Calculated properties

alpha-cristobalite SiO2 (101) surface carrying 4.9 × 10¹⁴ single silanols/cm², band of the O-H stretch of hydrogen-bonded OH bonded to Hf and Si (one mode per cell) at the reacting site before the step O-HfI3* + H → O-HfI2* + HI (earlier: HfI4 binds at O-H and loses I as HI), lateral cell size 1.6 nm² by r2SCAN+rVV10 (remark: not checked against measurements) -> surface-normal component of the infrared intensity per cell 0.6 km/mol
hydroxylated α-Al2O3(0001) (15.3 bridging OH/nm²), band of the bend of OH bonded to two Al (the highest in wavenumber of 4 such; one mode per cell) at the reacting site after the step O-H* + MoCl5 → O-MoCl4* + HCl, lateral cell size 1.4 nm² by r2SCAN+rVV10 (remark: not checked against measurements; the product may have lower forms) -> surface-normal component of the infrared intensity per cell 0.8 km/mol